compound; symmetry; functional; remark; result; experimental value
CaCe(AsO4)2; I-4m2; HSE06; -; "calculated least direct gap 3.38 eV; calculated band gap with spin-orbit coupling 3.20 eV"; -
Ca₂La₂MgO₁₂Ti₃; P1; r²SCAN+rVV10; -; formation energy -3.56 eV/atom; -
O₈Sn₃Ti; Immm; HSE06; -; formation energy -2.03 eV/atom; -
RbS₂Tb; R3̄m; HSE06; 4f levels left out; calculated least direct gap 3.91 eV; -
CuIn5S8; F-43m; r²SCAN+rVV10; -; volume 21.8 Å³/atom; -
CuGaSeS; Pmm2; HSE06; -; calculated least direct gap 1.26 eV; CuGaSeS (I-42d): optical gap 1.92 eV (absorption)
Ga₁₆Hf₆Rh₇ (331) surface; Fm3̄m; r2SCAN; -; surface energy 1.56 J/m2; -
C₂Nb₂Ta; R3̄m; the Boltzmann equation for a metal (on r²SCAN's electron-phonon coupling, with PBEsol's spin-orbit correction); -; "mean free path of electrons at 300 K in r2SCAN, with any correction for spin-orbit coupling 8.2 nm; phonon-limited resistivity at 300 K in r2SCAN, with any correction for spin-orbit coupling 16.43 μΩ cm; resistivity at 300 K of a square wire 8 nm wide in r2SCAN, with any correction for spin-orbit coupling 25.6 μΩ cm; Drude lifetime of the electrons at 300 K 11.8 fs; ratio of the highest to the lowest resistivity by direction in r2SCAN, with any correction for spin-orbit coupling 1.68; phonon-limited resistivity at 300 K along the best direction in r2SCAN, with any correction for spin-orbit coupling 12.00 μΩ cm"; -